atomic H adsorbed on Si/Ti-terminated C54-TiSi2(131) (axes a < b < c) | rev-vdW-DF2 | shortest bond from adsorbate H to surface Ti: 1.89 Å
amorphous MoO3 with 4.1 OH/nm² (model of the native oxide on Mo), reaction O-H* + Hf(NO3)4 → O-Hf(NO3)3* + HNO3, surface cell area 1.46 nm² | ωB97M-V//r2SCAN+rVV10 (remark: not checked against measurements; a structure isn't fully relaxed; one patch of a glass that a learned potential made) | reaction energy (from the separated reactants to the separated products): -0.52 eV
vacuum-separated HfO2 (010) slab containing 3 cation layers and constructed from the monoclinic structure (space group P21/c), clean surface | r2SCAN+rVV10 (remark: not checked against measurements; it may have no barrier to the lower form; only metastable) | surface stress along the cell's 5.09 Å edge (positive if tensile): 2.28 N/m | surface stress perpendicular to the cell's 5.09 Å edge (positive if tensile): 4.58 N/m | magnitude of the shear surface stress along the cell's 5.09 Å edge: 3.07 N/m
gas-phase PH3⁺ formation via e⁻ + BH(PH3) → BH + PH3⁺ + 2e⁻ | ωB97M-V//ωB97X-D3(BJ) (remark: not checked against measurements) | thermochemical threshold energy at 0 K: 10.57 eV
SiH4 adsorbed on bare Cu(110), coverage 0.93 per nm², intact | r2SCAN+rVV10 (remark: at best metastable, as a reacted form is lower in r2SCAN+rVV10) | net Bader charge on the adsorbate: -0.09 e | work function change on adsorption: -0.10 eV
monoclinic (P21/c) HfO2 with Ba on 3.12% of the cation sites and compensating vacancies on 1.56% of the O sites, clamped to the polar phase's (001) plane at -2% biaxial strain, in its own lowest orientation, one quasi-random Hf31BaO63 cell | r2SCAN+rVV10 | mean Born effective charge of Ba: 2.91 e | mean Born effective charge of Hf: 5.13 e | mean Born effective charge of O: -2.57 e
Si nitride Si-N bond cleavage by F⁻ (Si(OH)2F-NHSiH3 cluster, water as solvent), associative attack at 1 molar etchant, with 3 more water molecules included explicitly | ωB97M-V/C-PCM//B3LYP-D4 (remark: this method missed its lab check; ωB97M-V's Si-N barriers are far below those from measured etch rates) | Gibbs energy barrier at 25 °C (largest rise from the reactants or any minimum reached first): 58.7 kJ/mol | log10 of the Eyring rate per bond in s⁻¹ (25 °C, 1 mol/L of etchant): 2.5
dissociation step *CHCNC → *CHC + *CN on the (10-15) facet of Ru | rev-vdW-DF2 (remark: this method missed its lab check) | activation barrier from the adsorbed reactant: 0.62 eV
dissociative electron ionisation of an isolated SiF2Br2 molecule giving neutral SiF2Br, Br⁺ and 2 outgoing electrons | B2GP-PLYP-D3(BJ)//ωB97X-D3(BJ) (remark: not checked against measurements) | thermochemical threshold energy at 0 K: 15.70 eV
polar orthorhombic ZrO2 (space group 29) with a cation-site Ti fraction of 6.25%, (001) film, equibiaxial strain -3%, one SQS realization (Zr30Ti2O64), lowest unconstrained path found for polarization switching in 32 f.u. | PBEsol (remark: not checked against measurements; the path passes a structure below both polar states) | switching barrier: 21.9 meV per formula unit
amorphous In-Ga oxide (In:Ga = 1:1), Ga atom (neighbours O at 1.81, 1.84, 1.85 and 1.89 Å; nearest metal Ga at 3.08 Å; 4.64 Å from the defect) at an O vacancy (charge +1; the missing O was bonded to 3 Ga; nearest metals Ga at 2.0 Å, Ga at 2.0 Å, Ga at 2.4 Å, In at 3.4 Å and Ga at 3.7 Å) | HSE06 on r2SCAN geometries (remark: not checked against measurements; a learned potential made the glass; it may ionize in a larger cell; this method's Ga and In couplings were 30 to 70% too small in two measured radicals; the isotropic part lacks core polarization; this form is never the stable one in HSE06) | isotropic ⁶⁹Ga hyperfine coupling: 123 MHz | principal ⁶⁹Ga hyperfine value (smallest in size): 119 MHz | principal ⁶⁹Ga hyperfine value (middle in size): 119 MHz | principal ⁶⁹Ga hyperfine value (largest in size): 130 MHz
interstitial F at the metastable form of the coincidence interface of Si-terminated NiSi2(111) with O-terminated α-quartz SiO2(0001), lowest-energy site, one solute atom per 0.88 nm², 7:4 surface unit cell match, twist angle 19.1°, SiO2 strain 2.4% and 2.4% | r²SCAN (remark: an idealized interface, with no sites tried inside the SiO2; the partner has distorted; the clean interface may be only metastable) | shortest F-Si distance from the solute: 1.62 Å | Bader charge of the F solute: -0.90 e | Voronoi volume of the F solute: 21.5 Å³